Simulation summary

formula, case, functional, remark, result
isolated slab with 6 metal-atom layers built from bulk P21/c Hf₀.₅Zr₀.₅O₂ in the (001) orientation, "Hf and Zr alternating by plane, 2×1 in-plane cell, bare surfaces, substitutional Y on Hf (2) and O vacancies (1) per 53 Å² cell, dopants in the outermost cation layer at the face with the lower undoped vacuum level", r2SCAN on r2SCAN+rVV10 geometries, not checked against measurements, "dopant solution energy (bixbyite Y₂O₃ consumed, monoclinic HfO₂ formed) -0.125 eV per Y; change in the vacuum-level step ΔE_vac due to doping (high-E_vac minus low-E_vac surface, labeled before doping) 0.70 eV"
Pca2_1 ZrO₂ (100) slab in vacuum (6 cation layers), "polar axis along c, 1×2 cell, no passivation, 1 Zr replaced by Y with 1 interstitial H per 51 Å² cell, dopants in the second cation layer from the surface", LDA on r2SCAN+rVV10 geometries, not checked against measurements; the doped film is only metastable; includes a move of the H to the surface, "dissolution energy of bixbyite Y₂O₃ and H₂O in the host, releasing monoclinic ZrO₂ -1.077 eV per Y; doping-induced change in the vacuum level difference (dopant-side surface minus opposite surface) -1.35 eV"